First-principles data

TiFeO3 [Pm-3m] by DFT-PBEsol (remark: doubtful) => density of electronic states g(E) within roughly 0.2 eV on either side of the Fermi level 0.779 states/eV per atom, spin polarization around the Fermi energy -75.51 %, maximum atom-resolved spin moment 1.908 μ_B; vs measured: TiFeO3 (ilmenite, R-3): ordered moment = 4 μB (for Fe)